Calculated properties

Ba2 Fe1 S4 (P21/m), neutral vacant S site, S-rich growth conditions
functional: r²SCAN+rVV10
formation enthalpy: 0.82 eV

In11 O26 Rb12 Sc3 (R3), neutral vacant In site, In-rich growth conditions
functional: r2SCAN meta-GGA
formation enthalpy: 0.35 eV

KMgBi (Pnma), neutral Mg vacancy, Mg-rich
functional: r2SCAN meta-GGA
formation enthalpy: 2.07 eV

Be2 S24 Zn23 (Cm), neutral vacant Zn site, Zn-rich growth conditions
functional: r2SCAN meta-GGA
formation enthalpy: 0.50 eV

Mg2 Pd1 Te2 (I-42d), neutral vacant Mg site, Mg-rich growth conditions
functional: r2SCAN meta-GGA
formation enthalpy: 1.51 eV

lithium disilicate (Li2Si2O5) (Pbcn), neutral vacant O site, O-rich growth conditions
functional: r2SCAN meta-GGA
formation enthalpy: 5.65 eV

MgMo6Se8 (P-1), neutral Se vacancy, Se-rich
functional: r2SCAN meta-GGA
formation enthalpy: 2.82 eV

Sc2AuGa (Fm-3m), neutral Ga vacancy, Ga-rich
functional: r2SCAN meta-GGA
formation enthalpy: 1.66 eV